the FeNi2(110) surface in I4/mmm, tetragonal (8.7 Å film) was studied in r2SCAN+rVV10, where its electronic DOS in a window of about ±0.2 eV centered on the Fermi energy equals 0.726 states/eV per atom, its degree of spin polarisation around E_F equals -61.54 % and its maximum local spin moment equals 3.217 μ_B.
The neutral v(Sr) defect in Sr2MnFeO6 in P4/mmm, tetragonal (40-atom cell, from the pure elements) was studied in OFR2 (remark: doubtful: it includes the strain energy of another functional's geometry), where its formation enthalpy equals 8.30 eV.
Hg substituting for Cd (site 1 of 3) in Cd3SbBr3 in Pm (1 in 12) was studied in WC (remark: doubtful: it includes the strain energy of another functional's geometry), where its ΔE_sub equals 0.33 eV.
Within DFT (PBEsol), the SrCuBiSe3(010) surface in P21/m, monoclinic (4.1 Å film) is found to have a specific surface energy of 0.44 J/m².
Ge substituting for In (site 1 of 3) in Pt3In2 in P63/mmc (1 in 16) was studied in hybrid DFT (HSE06), where its ΔE_sub equals 0.47 eV.
Within r2SCAN+rVV10, the Ti3WIr2(110) surface in P4/mmm, tetragonal (8.8 Å film) is found to have a specific surface energy of 2.69 J/m².
Within DFT (r2SCAN), Cd2Hg4Se5S in P1, triclinic is found to have an average volume per atom of 28.8 A^3/atom.
The neutral Fr(i) defect in FrK2NbO4 in I-42m, tetragonal (32-atom cell, from the pure elements) was studied in hybrid DFT (HSE06) (remark: doubtful: it includes the strain energy of another functional's geometry), where its formation enthalpy equals 4.01 eV.